First-principles data

Crystal & Space group & Case & Method & Remark & Result \\
\hline
TiPdSi₂ (0 1 0) surface & P2₁/m & 3.5 Å thick film & PBEsol & - & work function 4.60 eV \\
WMo & Cmme & (110) surface, 9.0 Å film & LDA & - & work function 4.53 eV \\
SnGe₃AsS₂Cl & Pm & - & rev-vdW-DF2 & - & formation energy per atom -0.31 eV per atom \\
In₂AlAs₃ (1 0 0) surface & I-4m2 & 4.2 Å thick film & PBEsol & - & surface energy per unit area 0.53 J m⁻² \\
ZnZrO3 & R3c & Al substituting for Zn, 1 in 8 & PBEsol & - & unit-cell edge length a 5.301 angstrom; unit-cell edge length c 14.31 angstrom; mean dopant-site bond length (CN = 3) 1.876 angstrom; relative variation of the volume per atom -0.006 % \\
molybdenum ditelluride & - & neutral Mo monovacancy in a sheet, 36-atom simulation cell, Mo-rich chemical potentials & PBEsol & - & defect formation energy 4.05 eV \\
Hg₂TeO₄ & P2/c & - & HSE06@PBE & - & calculated energy gap 1.28 eV \\
ordered InSe₀.₇₅S₀.₂₅ & C2/m & ultrathin sheet, 1-layer & PET-OMAD-S+D3(BJ) (machine-learned potential) & - & formation energy per atom -0.36 eV per atom \\
MoReS4 & C2/m & sheet, 3 layers & LDA & - & mean density of states in a window of roughly ±0.2 eV centred on EF 0.455 states/eV per atom \\
orthorhombic calcium chloride (0 0 1) surface & Pnnm & 4.1 Å thick film & rSCAN & doubtful: it includes the strain energy of another functional's geometry & surface energy per unit area 0.31 J m⁻² \\
ordered Si₀.₅Ge₀.₅ (1 0 0) surface & I-4m2 & H-passivated thin film, t = 3.9 Å & PBE0@PBE & - & calculated min. direct gap 3.461 eV \\
rhodium dioxide (1 0 0) surface & P4₂/mnm & 8.9 Å thick film & PBEsol & - & work function 6.35 eV \\